{"formula": "BaGeCl6", "sg": "P63/m", "xc": "r2SCAN+rVV10", "average volume per atom [Å³/atom]": 27}
{"formula": "NaLiTa₂S₄", "sg": "P3̄m1", "xc": "r²SCAN", "ρ_calc [g/cc]": 6.48, "energy above the lowest-energy combination of other phases [meV/atom]": 1, "crystal binding energy relative to isolated atoms [eV atom⁻¹]": 5.21}
{"formula": "Rb₂TiIrO₆", "sg": "Cmc2₁", "xc": "r²SCAN", "magnetic moment per atom [μB/atom]": 0.0}
{"formula": "Rb₂ScCrF₆", "sg": "I4/mmm", "xc": "r2SCAN+U", "formation energy [eV atom⁻¹]": -3.2}
{"formula": "Ca₂HfMoO₆", "sg": "P2₁/c", "xc": "r2SCAN+U", "site magnetic moment (max.) [Bohr magnetons]": 1.11, "spontaneous magnetization [T]": 0.00, "energy by which FM order is favored over the best competing order [meV per magnetic atom]": -2}
{"formula": "MnCo₂Ga₂", "sg": "P3̄m1", "xc": "r²SCAN", "average volume per atom [Å³/atom]": 14}
{"formula": "Mn₃PtBe", "sg": "R3m", "xc": "r²SCAN", "site magnetic moment (max.) [Bohr magnetons]": 3.76, "spontaneous magnetization [T]": 0.63, "magnitude of the spin polarisation of the Fermi-level density of states [%]": 3}
{"formula": "LiSc₃Al₂", "sg": "P3̄m1", "xc": "r²SCAN", "formation energy [eV atom⁻¹]": -0.3}
{"formula": "TiCoSi", "sg": "Pnma", "xc": "GGA-PBE", "formation energy [eV atom⁻¹]": -0.8}
{"formula": "Th₃NiAs₆", "sg": "P4/nmm", "xc": "r²SCAN", "ρ_calc [g/cc]": 8.94, "energy above the lowest-energy combination of other phases [meV/atom]": 55, "crystal binding energy relative to isolated atoms [eV atom⁻¹]": 5.09, "total density of states (TDOS) at EF [per eV per atom]": 0.43}
{"formula": "BaPt₃Al₂", "sg": "P6/mmm", "xc": "GGA-PBE", "magnetic moment per atom [μB/atom]": 0.0}
{"formula": "lithium orthogermanate (Li₄GeO₄)", "sg": "Cmcm", "xc": "GGA-PBE", "ρ_calc [g/cc]": 3.07, "energy above the lowest-energy combination of other phases [meV/atom]": -27, "crystal binding energy relative to isolated atoms [eV atom⁻¹]": 4.50}
{"formula": "CsTaSe₃", "sg": "Cmc2₁", "xc": "HSE", "calculated VBM–CBM gap [eV]": 0.5}
{"formula": "NaAg₂F₃", "sg": "R3̄m", "xc": "r²SCAN", "formation energy [eV atom⁻¹]": -1.8}
{"formula": "LiLaSnP₂", "sg": "Pnma", "xc": "r²SCAN", "formation energy [eV atom⁻¹]": -0.9}
{"formula": "Mn₃SnBi₂", "sg": "P6₃/mmc", "xc": "r²SCAN", "site magnetic moment (max.) [Bohr magnetons]": 4.07, "spontaneous magnetization [T]": 0.93, "magnitude of the spin polarisation of the Fermi-level density of states [%]": 26, "energy by which FM order is favored over the best competing order [meV per magnetic atom]": 87}